Calculated properties

Ag3 Au1 Zn4 (space group I4/mmm, No. 139); DFT-r2SCAN; width of the hyperbolic region: 0.00 eV; average imaginary part of the interband relative permittivity (800–2500 nm): 7.9
Al1 Ga3 Ni4 (space group R3, No. 146); DFT-r2SCAN; Fermi-level DOS projected onto Ni 3d orbitals (per eV per Ni atom): 0.37; Fermi-level DOS projected onto Ga 4s orbitals (per eV per Ga atom): 0.040; Fermi-level DOS projected onto Ga 4p orbitals (per eV per Ga atom): 0.20; Fermi-level DOS projected onto Al 3p orbitals (per eV per Al atom): 0.18
ZrV2Te6 (space group C2/m); r2SCAN+rVV10; net magnetization: 0.15 T; spin polarization of the density of states at the Fermi level: 50 %
Fe1 La1 O6 W1 (space group Pc, No. 7); r2SCAN+U; effective mass of electrons: 2.60 mₑ